DFT results

CaAu10Zn2 (Fmmm) by DFT (r2SCAN) => density 14.90 g/cc, energy above the lowest-energy combination of other phases 22 meV atom⁻¹, cohesive energy (E_coh) 3.29 eV per atom, total density of states (TDOS) at EF 0.27 per eV per atom
WO2Cl2 (Pmc21, no. 26) by r²SCAN+D4 => density 4.01 g/cc, energy above the lowest-energy combination of other phases 14 meV atom⁻¹; vs experiment: WO2Cl2 (orthorhombic): density = 4.67 g/cm³ (298 K)
half-Heusler ScPdBi (F-43m) by r²SCAN+rVV10 => density 8.95 g/cc, energy above the lowest-energy combination of other phases -137 meV atom⁻¹, cohesive energy (E_coh) 4.65 eV per atom
Mg7Ga4 (P-6m2, no. 187) by DFT (r2SCAN) => density 3.39 g/cc, energy above the lowest-energy combination of other phases 12 meV atom⁻¹, cohesive energy (E_coh) 2.27 eV per atom, total density of states (TDOS) at EF 0.28 per eV per atom
Mn6Co5In (Cmmm, no. 65) by DFT (r2SCAN) => density 7.93 g/cc, energy above the lowest-energy combination of other phases 59 meV atom⁻¹, cohesive energy (E_coh) 3.91 eV per atom, total density of states (TDOS) at EF 0.29 per eV per atom
MnRu5Al4 (P4/mmm, no. 123) by DFT (r2SCAN) => density 8.37 g/cc, energy above the lowest-energy combination of other phases 25 meV atom⁻¹, cohesive energy (E_coh) 5.51 eV per atom, total density of states (TDOS) at EF 0.62 per eV per atom
HfAuAl (P-6m2, no. 187) by DFT (r2SCAN) => density 12.38 g/cc, energy above the lowest-energy combination of other phases 30 meV atom⁻¹, cohesive energy (E_coh) 5.06 eV per atom, total density of states (TDOS) at EF 0.43 per eV per atom
BaV2O6 (C222, no. 21) by r²SCAN+U => density 3.92 g/cc, energy above the lowest-energy combination of other phases -11 meV atom⁻¹